Crystal & System & Method & Result \\
\hline
hydroxylated α-Al$_{2}$O$_{3}$(0001) surface with 15.3 nm⁻² of bridging OH & reaction O-H* + Al(iPr)3 → O-Al(iPr)2* + C3H8 (first ligand exchange), 1.37 nm² cell & r2SCAN+rVV10 & highest occupied orbital energy E$_{HOMO}$ of the unreacted slab (vacuum level at zero) -5.57 eV; E$_{LUMO}$ of the slab vs. vacuum (before the step) -0.60 eV; energy of the slab's highest occupied state with respect to vacuum after reaction and desorption of any gaseous byproduct -5.21 eV; lowest unoccupied orbital energy of the slab on the vacuum scale after the step, once any gaseous product has left -1.05 eV \\
(101) face of α-cristobalite SiO$_{2}$ carrying 4.9 OCH$_{3}$ per nm² & etch step (*O)3Si(OCH3) + HF(g) + HF(g) → (*O)2SiF(OCH3) + *OH + HF(g) (HF breaking the Si-O back bond, with a second HF as the proton's relay), 1.63 nm² cell & r2SCAN+rVV10 & E$_{HOMO}$ − E$_{vac}$ of the slab (after the step, any gaseous product desorbed) -6.63 eV; lowest unoccupied orbital energy ε$_{LUMO}$ of the slab relative to E$_{vac}$ (post-step, any volatile product removed) -0.46 eV; Δμ$_{⊥}$ per cell (outward positive, post-step minus pre-step surface, any gas product gone) 0.05 e Å \\
β-Si$_{3}$N$_{4}$(0001) surface with 6.0 NH$_{2}$/nm² and 6.0 NH/nm² & reaction N-H* + SnCl4 → N-SnCl3* + HCl (first ligand exchange), 1.50 nm² cell & r2SCAN+rVV10 & highest occupied orbital energy E$_{HOMO}$ of the unreacted slab (vacuum level at zero) -4.24 eV; E$_{LUMO}$ of the slab vs. vacuum (before the step) -0.54 eV; energy of the slab's highest occupied state with respect to vacuum after reaction and desorption of any gaseous byproduct -5.01 eV; lowest unoccupied orbital energy of the slab on the vacuum scale after the step, once any gaseous product has left -3.10 eV \\